When rhombohedral Mg2Au4ZnIn in R-3m is calculated with r2SCAN, the states at the Fermi level per eV per atom of its element (Au 5d) is 0.058, the states at the Fermi level per eV per atom of its element (Zn 3d) is 0.006, the states at the Fermi level per eV per atom of its element (In 5s) is 0.11 and the states at the Fermi level per eV per atom of its element (In 5p) is 0.44.
We ran r2SCAN on monoclinic Y2PdZn in P2_1/m and found that its states at the Fermi level per eV per atom of its element (Y 4d) is 1.05, its states at the Fermi level per eV per atom of its element (Pd 4d) is 0.10 and its states at the Fermi level per eV per atom of its element (Zn 3d) is 0.009.
We ran r2SCAN on rhombohedral Y2AsSe in R-3m and found that its states at the Fermi level per eV per atom of its element (Y 4d) is 0.57, its states at the Fermi level per eV per atom of its element (As 4s) is 0.004, its states at the Fermi level per eV per atom of its element (As 4p) is 0.070 and its states at the Fermi level per eV per atom of its element (Se 4p) is 0.075.
When SrGa2Al3 in C2/m is calculated with r2SCAN, the states at the Fermi level per eV per atom of its element (Sr 4d) is 0.35, the states at the Fermi level per eV per atom of its element (Ga 4s) is 0.055, the states at the Fermi level per eV per atom of its element (Ga 4p) is 0.30 and the states at the Fermi level per eV per atom of its element (Al 3p) is 0.22.
When tetragonal Co2Si3 in P-4c2 is calculated with r2SCAN, the states at the Fermi level per eV per atom of its element (Co 3d) is 0.79 and the states at the Fermi level per eV per atom of its element (Si 3p) is 0.20.
We ran r2SCAN on SrPd3In3 in P63/m and found that its states at the Fermi level per eV per atom of its element (Sr 4d) is 0.17, its states at the Fermi level per eV per atom of its element (Pd 4d) is 0.12, its states at the Fermi level per eV per atom of its element (In 5s) is 0.052 and its states at the Fermi level per eV per atom of its element (In 5p) is 0.31.
We ran r2SCAN on monoclinic Y2CuS4 in P2_1/m and found that its states at the Fermi level per eV per atom of its element (Y 4d) is 0.012, its states at the Fermi level per eV per atom of its element (Cu 3d) is 0.077 and its states at the Fermi level per eV per atom of its element (S 3p) is 0.099.
When Ta2Nb2Pd in I4/mmm is calculated with r2SCAN, the states at the Fermi level per eV per atom of its element (Ta 5d) is 0.99, the states at the Fermi level per eV per atom of its element (Nb 4d) is 0.53 and the states at the Fermi level per eV per atom of its element (Pd 4d) is 0.36.
When orthorhombic Y2Co2Al in Immm is calculated with r2SCAN, the states at the Fermi level per eV per atom of its element (Y 4d) is 0.39, the states at the Fermi level per eV per atom of its element (Co 3d) is 0.32 and the states at the Fermi level per eV per atom of its element (Al 3p) is 0.39.
When orthorhombic V2B in Fddd is calculated with r2SCAN, the states at the Fermi level per eV per atom of its element (V 3d) is 0.73 and the states at the Fermi level per eV per atom of its element (B 2p) is 0.044.
We ran r2SCAN on orthorhombic ZrZnGa in Pnma and found that its states at the Fermi level per eV per atom of its element (Zr 4d) is 0.72, its states at the Fermi level per eV per atom of its element (Zn 3d) is 0.013, its states at the Fermi level per eV per atom of its element (Ga 4s) is 0.006 and its states at the Fermi level per eV per atom of its element (Ga 4p) is 0.11.
We ran r2SCAN on orthorhombic CaAcRhZn in Amm2 and found that its states at the Fermi level per eV per atom of its element (Ca 3d) is 0.39, its states at the Fermi level per eV per atom of its element (Ac 6d) is 0.83, its states at the Fermi level per eV per atom of its element (Ac 5f) is 0.15, its states at the Fermi level per eV per atom of its element (Rh 4d) is 0.26 and its states at the Fermi level per eV per atom of its element (Zn 3d) is 0.008.
When tetragonal Cr3Si4 in I4/mmm is calculated with r2SCAN, the states at the Fermi level per eV per atom of its element (Cr 3d) is 0.75 and the states at the Fermi level per eV per atom of its element (Si 3p) is 0.047.
We ran r2SCAN on tetragonal Sc4TiN4 in I4/m and found that its states at the Fermi level per eV per atom of its element (Sc 3d) is 0.38, its states at the Fermi level per eV per atom of its element (Ti 3d) is 1.24 and its states at the Fermi level per eV per atom of its element (N 2p) is 0.049.
When ScCoSn2 in Cmcm is calculated with r2SCAN, the states at the Fermi level per eV per atom of its element (Sc 3d) is 0.57, the states at the Fermi level per eV per atom of its element (Co 3d) is 0.54, the states at the Fermi level per eV per atom of its element (Sn 5s) is 0.031 and the states at the Fermi level per eV per atom of its element (Sn 5p) is 0.16.
When K2UZr2Te6 in C2/m is calculated with r²SCAN+rVV10, the states at the Fermi level per eV per atom of its element (U 6d) is 0.43, the states at the Fermi level per eV per atom of its element (U 5f) is 0.34, the states at the Fermi level per eV per atom of its element (Zr 4d) is 1.14, the states at the Fermi level per eV per atom of its element (Te 5s) is 0.003 and the states at the Fermi level per eV per atom of its element (Te 5p) is 0.082.
We ran r2SCAN on monoclinic Cu5AgAl6 in P2/m and found that its states at the Fermi level per eV per atom of its element (Cu 3d) is 0.074, its states at the Fermi level per eV per atom of its element (Ag 4d) is 0.060 and its states at the Fermi level per eV per atom of its element (Al 3p) is 0.14.
When monoclinic K3Cu2PuCl9 in C2/m is calculated with r²SCAN+U+rVV10, the states at the Fermi level per eV per atom of its element (Cu 3d) is 0.37, the states at the Fermi level per eV per atom of its element (Pu 6d) is 0.014, the states at the Fermi level per eV per atom of its element (Pu 5f) is 2.90 and the states at the Fermi level per eV per atom of its element (Cl 3p) is 0.069.
When SrY3Se4 in Cmmm is calculated with r²SCAN+rVV10, the states at the Fermi level per eV per atom of its element (Sr 4d) is 0.31, the states at the Fermi level per eV per atom of its element (Y 4d) is 0.88 and the states at the Fermi level per eV per atom of its element (Se 4p) is 0.068.
We ran r²SCAN+rVV10 on monoclinic Tl3In2Br6 in C2/m and found that its states at the Fermi level per eV per atom of its element (Tl 6s) is 0.001, its states at the Fermi level per eV per atom of its element (Tl 6p) is 0.007, its states at the Fermi level per eV per atom of its element (In 5s) is 0.29, its states at the Fermi level per eV per atom of its element (In 5p) is 0.039 and its states at the Fermi level per eV per atom of its element (Br 4p) is 0.060.
We ran r2SCAN on Y2NbPt3Ge4 in P-4m2 and found that its states at the Fermi level per eV per atom of its element (Y 4d) is 0.35, its states at the Fermi level per eV per atom of its element (Nb 4d) is 1.12, its states at the Fermi level per eV per atom of its element (Pt 5d) is 0.23, its states at the Fermi level per eV per atom of its element (Ge 4s) is 0.051 and its states at the Fermi level per eV per atom of its element (Ge 4p) is 0.17.
When tetragonal Ti2Rh3Zn in P4/mmm is calculated with r2SCAN, the states at the Fermi level per eV per atom of its element (Ti 3d) is 0.82, the states at the Fermi level per eV per atom of its element (Rh 4d) is 0.45 and the states at the Fermi level per eV per atom of its element (Zn 3d) is 0.004.
We ran r2SCAN on tetragonal UZrRh6 in P4/mmm and found that its states at the Fermi level per eV per atom of its element (U 6d) is 0.19, its states at the Fermi level per eV per atom of its element (U 5f) is 0.57, its states at the Fermi level per eV per atom of its element (Zr 4d) is 0.24 and its states at the Fermi level per eV per atom of its element (Rh 4d) is 0.64.
We ran r2SCAN on tetragonal Ba2NiPt4Ge3 in P-4m2 and found that its states at the Fermi level per eV per atom of its element (Ba 5d) is 0.40, its states at the Fermi level per eV per atom of its element (Ni 3d) is 0.84, its states at the Fermi level per eV per atom of its element (Pt 5d) is 0.34, its states at the Fermi level per eV per atom of its element (Ge 4s) is 0.039 and its states at the Fermi level per eV per atom of its element (Ge 4p) is 0.54.